According to r2SCAN+rVV10, phenol adsorbed on hydroxylated monoclinic ZrO2(-111), with 4.5 bridging OH per nm² (0.75 intact molecules per nm²) (remark: at best metastable, as a reacted form is lower in r2SCAN+rVV10; a bond of the surface opens) has a shortest bond from adsorbate O to surface Zr of 2.42 Å, a shortest hydrogen bond (O-H···O, from the adsorbate's H to the acceptor) of 1.50 Å and a largest change in O-H bond length on adsorption of 0.080 Å.